First-principles data

rhombohedral W5Al2C3 (#166), (11-20) in-plane biaxial strain of -4.5%, no out-of-plane cell relaxation / r2SCAN / electronic density of states near the Fermi level (within about 0.2 eV): 0.552 states/eV per atom / energy difference ΔE with respect to the unstrained lattice: 106.8 meV per atom / mean in-plane stress σ∥ (positive = tensile): -32.52 GPa